Calculated properties

Q: What does DFT-PBEsol give for WC-type NbN?
A: The shear modulus is 226 GPa and the tensile modulus is 555 GPa.
In the lab, NbN (hexagonal) shows a Young's modulus of 480 GPa. In the lab, NbN (phase not stated) shows a shear modulus of 156 GPa (isotropic average).

Task: estimate the DFT (LDA) result for Hf12PbGe4C6Bi (P-6, hexagonal).
Answer: shear modulus 97 GPa and tensile modulus 243 GPa

Task: estimate the DFT-r2SCAN result for SrLaMgSbO6 (P21, monoclinic).
Answer: shear modulus 81 GPa and tensile modulus 205 GPa

Task: estimate the DFT-r2SCAN result for Be4HfN4 (R3m, rhombohedral).
Answer: shear modulus 119 GPa and tensile modulus 300 GPa